A 2D sheet of zirconium tin selenide ZrSnSe₄ (P2/m) (2 monolayers) was studied in PBE+D3(BJ), where its work function equals 5.8 eV. a (101̄0)-oriented ordered Hf₀.₅Zr₀.₅N surface (R3̄m) (3.7-Å-thick slab) was studied in r2SCAN meta-GGA, where its work function equals 3.6 eV. Within r2SCAN meta-GGA, a (110)-oriented intermetallic AgNiAl surface (I4mm) (8.5-Å-thick slab) is found to have a work function of 4.7 eV. A sheet of Mo2V2Se3Te5 (Pm) (1 layer) was studied in PBE+D3(BJ) (remark: doubtful), where its work function equals 4.7 eV. The (110) surface of titanium cobalt nickel silicide Ti₃Co₂NiSi₃ (Amm2) (5.2-Å-thick slab) was studied in DFT (PBE), where its work function equals 4.1 eV. A (101̄0)-cut slab of molybdenum phosphide MoP (ca. 14 Å thick, outermost phosphorus exchanged for arsenic) was studied in r2SCAN meta-GGA, where its work function equals 4.7 eV. Within DFT (PBEsol), the (110) surface of B2 CoFe (Pm-3m) (11.9 Å film) is found to have a work function of 5.0 eV. Within r2SCAN meta-GGA, a (100)-oriented ordered CoGe₀.₅Si₀.₅ surface (C2/m) (17.3-Å-thick slab) is found to have a work function of 4.5 eV.